DFT results

Within r2SCAN+rVV10, a gain peak (mostly the antisymmetric deformation of CH3 bonded to N; the higher in wavenumber of 2 such) in the infrared difference spectrum (after less before, reacting groups only, field normal to the surface, 20 cm-1 line width) of the step O-H* + Mo(NMe2)4 → O-Mo(NMe2)3* + HNMe2 on α-cristobalite SiO2(101) with 4.9 single silanols per nm² (1.6 nm² cell) (remark: not checked against measurements; the product may have lower forms) is found to have an IR intensity gain per cell, expressed as a single line of equal peak height of 9.3 km/mol.